Computed values

Crystal & Space group & System & Functional & Remark & Interstitial I–vacancy binding energy without zero-point correction (positive = attractive) [eV] & Trapping energy of interstitial iodine at the vacancy (positive if trapping is favourable, including r2SCAN zero-point energy) [eV] \\
\hline
TaC (tantalum carbide) & No. 225 & V_C–I complex, I next to 6 Ta and 12 C & PBEsol on rescaled r2SCAN geometries & not checked against measurements; the small cell strains the interstitial, raising its energy; the small cell strains the trapped impurity, raising its energy & 5.35 & 5.35 \\